First-principles data

At the HSE06 ΔSCF on r2SCAN+rVV10 geometries level, an S atom (in Br2HHfS; bonded to H and Hf; accepting an H bond from O) of the adsorbed product of the step O-HfBr3* + H2S → O-HfBr2(SH)* + HBr (earlier: HfBr4 binds at O-H and loses Br as HBr) on α-cristobalite SiO₂(101) slab with single (Q3) silanols at a coverage of 4.9 nm⁻² (coverage 0.61 × 10¹⁴ cm⁻²) (remark: not checked against measurements; the product may have lower forms) shows a sulfur 2p3/2 core-electron binding energy shift (ΔCEBE) from S bonded to 2 H in gaseous H₂S of -2.25 eV.
According to RPBE ΔSCF on r2SCAN+rVV10 geometries, an S atom (in CH3S; bonded to C, and to 3 Ru of the surface) of reacted MeSH (split into CH3S (on Ru) and H (on Ru)) on bare Ru(0001) surface (coverage 0.99 × 10¹⁴ cm⁻²) (remark: not checked against measurements; other products may be lower) has a core-level S 2p3/2 binding-energy shift (relative to S bonded to H and C in gaseous MeSH, after adding the adsorbate-free surface's work function) of -1.66 eV.